{"compound": "*IrF6 → *IrF5 + *F on CH3*-precovered Ir(211), 6.4 CH3* nm⁻²", "system": "1.09 nm² of surface per periodic cell", "method": "RPBE//rev-vdW-DF2", "remark": "it binds differently on the clean surface", "TS energy shift, covered minus clean surface, gas-referenced [eV]": 1.70}
{"compound": "reaction MoHCp(CO)3* → MoHCp(CO)2* + CO* on Mo(110) precovered with 1.7 (Cp) per nm²", "system": "1.75 nm² of surface per periodic cell", "method": "RPBE//rev-vdW-DF2", "remark": "an earlier saddle may be higher; the clean surface's value is doubtful", "TS energy shift, covered minus clean surface, gas-referenced [eV]": 0.23}